Computed values

We ran DFT-PBEsol on monoclinic Al3Ga4Ag (#12) and found that its formation energy from the elements is 0.02 eV per atom.

When orthorhombic NiIr2Mo3 (#38) is calculated with r2SCAN+rVV10, the DOS within ~0.4 eV of E_F is 0.801 states/eV per atom.

When a neutral vacant zinc site (Va_Zn) (4-fold site) in tetragonal Sn4Zn3CuBa2 (#115) (30 atoms per supercell, pure elements as reference) is calculated with DFT-PBEsol (remark: doubtful), the energy of formation is 0.65 eV.

We ran DFT-r2SCAN on the tetragonal AuPd2Fe (1 1 0) surface (#123) (d_slab = 7.8 Å) and found that its surface energy γ is 1.55 J/m².